DFT results

LiAgSO₄ (I4̄, no. 82) by vdW-DF -> effective mass of electrons 0.61 mₑ
Ba₂SrLu₄O₉ (R32, no. 155), at 5 GPa by DFT (PBEsol) -> effective mass of electrons 0.47 mₑ
C₈H₇NO₂ (P2₁, no. 4) by r2SCAN meta-GGA -> effective mass of electrons 4.11 mₑ
Mg₂V₂O₇ (magnesium pyrovanadate) (P1̄, no. 2), [010] axis strained uniaxially by +1% by HISS (remark: doubtful) -> effective mass of electrons 4.64 mₑ
CI₂Se₄ (Pna2₁, no. 33) by r²SCAN+rVV10 (remark: doubtful: it relaxed to a cell whose proportions differ from the given one's by over 8%) -> effective mass of electrons 0.49 mₑ
ScAg3As2O8 (C2/m), +2.4% biaxial strain in the (100) plane by MS2 -> effective mass of electrons 0.38 mₑ
Cd₃Mg₃S₂Se₄ (P3m1, no. 156), [112̄0] axis strained uniaxially by -1% by r2SCAN meta-GGA -> effective mass of electrons 0.19 mₑ
Ba₂PbTe₃ (P3̄m1, no. 164), (0001) plane strained biaxially by +1% by TPSS -> effective mass of electrons 0.27 mₑ
AuCuBi₂O₂Se₂ (P4̄m2, no. 115) by r2SCAN meta-GGA -> effective mass of electrons 0.20 mₑ
Bi₂Se₃ (bismuth(III) selenide) (P31c, no. 159), under biaxial strain of +2% in the (101̄0) plane, other dimensions fixed by r²SCAN+rVV10 -> effective mass of electrons 0.27 mₑ [lab value: unstrained Bi2Se3 (trigonal, R-3m): electron mass = 0.15 m_e (density-of-states)]
Cu3NbSe3Te (R3m) by SCAN -> effective mass of electrons 1.05 mₑ
Ca₃WO₆ (tricalcium tungstate) (Fm3̄m, no. 225) by DFT (PBEsol) (remark: doubtful) -> effective mass of electrons 0.83 mₑ
SrSiF₆ (strontium hexafluorosilicate) (R3̄, no. 148) by DFT-LDA -> effective mass of electrons 0.53 mₑ
Br (Pbcm) by HSE06+D3(BJ) (remark: doubtful) -> effective mass of electrons 1.39 mₑ
CO₂ (carbon dioxide) (P4₂/mnm, no. 136), at 4 GPa by DFT-LDA -> effective mass of electrons 1.10 mₑ
Ni₂SiO₄ (nickel orthosilicate) (Fd3̄m, no. 227), [111] axis strained uniaxially by -1% by DFT (PBEsol) -> effective mass of electrons 1.05 mₑ
Si₂PN₃ (P2₁, no. 4), at the lattice parameters of Ge₂PN₃ by revTPSS -> effective mass of electrons 0.65 mₑ
LuAgS2 (I41md) by DFT (PBEsol) -> effective mass of electrons 0.24 mₑ
Ba₄YSbS₈ (Cmmm, no. 65) by TASK (remark: doubtful) -> effective mass of electrons 0.67 mₑ
LuScTa2O8 (P2), +1.5% biaxial strain in the (100) plane by LAK (remark: doubtful) -> effective mass of electrons 1.85 mₑ
Lu2AlNbO7 (Cm), +1.6% biaxial strain in the (001) plane by vdW-DF-cx (remark: doubtful) -> effective mass of electrons 2.57 mₑ
Zn₃Se₂S (Pm, no. 6) by r2SCAN meta-GGA -> effective mass of electrons 0.15 mₑ
CaIn₂Te₄ (I422, no. 97), under biaxial strain of -4.5% in the (001) plane, other dimensions fixed by r2SCAN meta-GGA (remark: doubtful) -> effective mass of electrons 0.26 mₑ
Ag4TeF2 (I4/mmm) by rev-vdW-DF2 -> effective mass of electrons 0.38 mₑ
S (C2/c), +0.75% biaxial strain in the (100) plane by rev-vdW-DF2 -> effective mass of electrons 0.69 mₑ
RbAs4N3O6 (P6/mmm) by rev-vdW-DF2 -> effective mass of electrons 0.41 mₑ
ZnHfF6 (P-31c) by r2SCAN meta-GGA -> effective mass of electrons 0.58 mₑ
Cs₃H₂F (P3̄m1, no. 164) by DFT (PBEsol) -> effective mass of electrons 0.53 mₑ
RbIBr2 (R-3m), -1.2% uniaxial strain along [0001] by r2SCAN meta-GGA -> effective mass of electrons 0.95 mₑ
Rb₂SeI₆ (Fm3̄m, no. 225) by HSE06 hybrid DFT -> effective mass of electrons 0.27 mₑ
SrMnSeO₆ (P312, no. 149) by DFT (PBEsol) -> effective mass of electrons 0.79 mₑ
MgNbRuAl (F-43m) by HSE06 hybrid DFT -> effective mass of electrons 0.32 mₑ